DFT results

formula; case; method; remark; result
the gas-phase dissociation SiHF → SiH + F; -; r2SCAN-D4//ωB97X-D3(BJ); not checked against measurements; BDE(0 K) 6.05 eV
Ru(0001) (bare) versus SiOCH, represented by methylated amorphous SiO2 with 2.8 Si–CH3 and 1.4 OH per nm²; "initial uptake of RuO4 after the inhibitor acetic acid (100 Pa; a full layer wherever it stays), precursor pressure at the surface 10 Pa"; transition-state theory on r2SCAN+rVV10 (no better than guessing on published processes); "this method missed its lab check on sticking probabilities; first steps on ideal surfaces, not a film's selectivity; one patch of a glass that a learned potential made; the limits are for a further step that takes 1 s or no time; the slab may have a lower form; this approach missed its lab check on selectivity; uptake on Ru(0001) is rough; uptake on SiOCH may be too low"; "lower limit of log10 of the uptake-rate ratio Ru(0001)/SiOCH at 150 °C 5.3; lower limit of log10 of the uptake-rate ratio Ru(0001)/SiOCH at 250 °C 4.0; lower limit of log10 of the uptake-rate ratio Ru(0001)/SiOCH at 350 °C 2.5; orders of magnitude by which uptake on Ru(0001) is faster than on SiOCH at 150 °C, upper limit 12.5; orders of magnitude by which uptake on Ru(0001) is faster than on SiOCH at 250 °C, upper limit 9.1; orders of magnitude by which uptake on Ru(0001) is faster than on SiOCH at 350 °C, upper limit 8.6"
α-GaN; interstitial N complexed with Si replacing Ga (N_i–Si_Ga), charge 0, Cs symmetry, local vibrational mode: the 3rd highest of 11, mostly of atoms other than the defect's N and Si; HSE06 at r2SCAN's lattice; -; ν_harm 861 cm-1
amorphous Si3N4 with 4.3 NH2 and 4.3 NH per nm²; "reaction [C6H4N3]* + HfCl4 → Cl* + [C6H4N3]HfCl3 at a full inhibitor layer of benzotriazole (bound by benzotriazole + NH2* → C6H4N3* + NH3; 3.4 per nm²), less one molecule per cell,, 1.16 nm² cell"; HSE06-D3(BJ)//r2SCAN+rVV10; "not checked against measurements; its edge-sharing tetrahedra may be unusually reactive; one patch of a glass that a learned potential made; the slab has a lower form"; "reaction energy from the separated reactants to the adsorbed products -1.18 eV; energy of the separated products relative to the separated reactants 0.24 eV"
bare Ru(0001) slab; "N atom (in C2H6N; bonded to 2 C, and to 2 Ru of the surface) of the adsorbed product of the step Ta(NMe2)5 → Ta(NMe2)4* + NMe2*, coverage 0.99 × 10¹⁴ cm⁻²"; PBEsol ΔSCF on r2SCAN+rVV10 geometries; "its lab check passed, but had no case like this; the product may have lower forms"; binding energy Eb of the nitrogen 1s level with respect to the Fermi energy after calibration to one experimental line 398.80 eV
bixbyite In2O3; Al replacing In (Al_In), charge +1, spin 1/2, on the In site with 6 O at a mean 2.19 Å, about C2 symmetry, nucleus: O with 1 Al at 1.93 Å and 2 In at 2.33 to 2.34 Å, with the most spin, mean of 2 alike; HSE06; -; l = 1 component of the spin population in the atom's PAW sphere 0.401 electrons
4H-SiC; interstitial H atom complexed with interstitial C (H_i–C_i), 4H polytype, charge 0, spin 1/2, about Cs symmetry, nucleus: C with 4 Si at 1.85 to 1.91 Å, 2.75 Å from the atom with the most spin, mean of 2 alike; HSE06; -; "¹³C hyperfine tensor eigenvalue with the smallest absolute value 26.6 MHz; principal ¹³C hyperfine coupling constant of intermediate magnitude 26.7 MHz; ¹³C hyperfine tensor eigenvalue with the largest absolute value 35.3 MHz; part of the ¹³C hyperfine constant a_iso due to core-electron spin polarization -2.18 MHz"
unsupported (110) nanosheet comprising 8 cationic layers of orthorhombic Pca21-Hf0.5Zr0.5O2; P ∥ c, alternating Hf/Zr planes, 1 H2O(ads)/37 Å² on each face; r2SCAN+rVV10; "not checked against measurements; sensitive to the arrangement of H; the k-mesh can miss a band edge"; χ (bulk CBM, two-surface average) 1.85 eV
reaction Mo((CH3)3CN)2(N(CH3)2)2(NH3)* → Mo((CH3)3CN)2(HN(CH3)2)(N(CH3)2)(NH2)* on Mo/N-terminated β-Mo2N(001); -; rev-vdW-DF2; "this method puts whole depositions too far uphill; the program warned about an electronic state"; surface reaction energy ΔE, each adsorbate in its own cell 0.08 eV
gas-phase reaction Ti(OMe)4(CO) → Ti(OMe)4 + CO; -; PBE0-D3(BJ); "not checked against measurements; a ligand is only loosely held"; "bond dissociation enthalpy at 298 K 7.5 kJ/mol; entropy of reaction, ΔS_rxn (T = 298 K, P = 1 bar) 101 J/(mol K)"
amorphous In-Ga-Zn oxide (In:Ga:Zn = 2:2:1); "O atom (bonded to 1 In, 2 Ga and 1 Zn; 2.87 Å from the defect) at interstitial H (charge -1; as a hydroxyl; nearest metals Zn at 2.3 Å, Zn at 2.4 Å, Ga at 2.7 Å, Zn at 2.7 Å and Ga at 2.7 Å)"; r2SCAN; "not checked against measurements; a learned potential made the glass; the structure isn't a minimum in HSE06; metals trap two of the electrons, and in HSE06 such forms are almost never as stable as charge +1; without the cell's charged background, about 0.2 eV higher per unit of positive charge; with the core hole its sign may differ"; "ΔEB(O 1s, initial state) with respect to the pristine-film O average 0.12 eV; initial-state O 1s core-level shift (CLS) from the same atom's binding energy in the pristine structure 0.22 eV"
(Mg_Al, O_N) defect pair at the 180° domain wall parallel to (21-30) in hexagonal wurtzite AlN; stepped IDB* (a kink each 2½ cells), propagating through movement of those kinks, net defect charge 0, defect coordinates (0.333, 0.667, 0) and (-0.333, 0.333, 0) referred to the cell of the nonpolar parent phase, one defect in each 82 Å² of wall; r2SCAN on r2SCAN+rVV10 geometries; not checked against measurements; "highest overall energy barrier for domain-wall motion past the defect in the easier direction 1.235 eV; highest overall energy barrier for domain-wall motion past the defect in the harder direction 1.274 eV; energy barrier for moving the defect-free domain wall over the same wall area 1.027 eV"